Compound  Symmetry  System  Functional  Remark  Electron affinity χ [eV]  expt.
GaIn2Se3  -  sheet  GGA-PBE  -  4.2  -
S2Se4Sn3  Cm, #8  sheet, 1-layer-thick film  PBE+D3(BJ)  doubtful  5.1  -
SiSn  Imm2  (010) surface, 8.4 Å film, hydrogen-capped  PBE+D3  -  3.7  -
In2O6W  P42/mnm, #136  (001) surface, 14.5 Å thin film  HSE  -  2.9  -
ordered ZnS0.5Se0.5  R3m, #160  (11-20) surface, 7.8 Å thin film  GGA-PBEsol  -  3.7  -
rock-salt lead telluride  -  (001) surface, 9.6 Å thin film  HSE06@PBE  -  3.5  PbTe (cubic, Fm-3m): electron affinity 4.6 eV (298 K)
ordered Ga0.5Al0.5As  P3m1, #156  (11-20) surface, 6.0 Å thin film  HSE06@PBE  -  4.3  -
gallium selenide  P-6m2, #187  sheet, 2 layers thick  r2SCAN+D3(BJ)  -  3.7  GaSe (phase not stated): electron affinity 3.35 eV